{"compound": "hydroxylated m-HfO2(-111) with 2.3 terminal and 2.3 bridging OH groups per nm²", "system": "band of the twist of CH2 bonded to C and Ga (mixed with the rock of CH3 bonded to C; the lower in wavenumber of 2 such; one mode per cell) at the reacting site after the step O-H* + GaEt3 → O-GaEt2* + C2H6, lateral cell size 1.3 nm²", "method": "GGA-PBEsol", "remark": "not checked against measurements; the product may have lower forms", "per-cell infrared absorption intensity for light polarized normal to the surface [km/mol]": 0.3}
{"compound": "antipolar Pbca phase of HfO2 with Y substituted on 6.25% of the cation sites and 1.56% of the O sites vacant for charge compensation", "system": "+2% biaxial strain relative to the polar phase's (111) plane, lowest-energy orientation for this phase, one Hf30Y2O63 SQS cell", "method": "r²SCAN+rVV10", "mean Bader charge on Y atoms [e]": 2.26, "mean Bader charge on Hf atoms [e]": 2.73, "mean Bader charge on O atoms [e]": -1.37}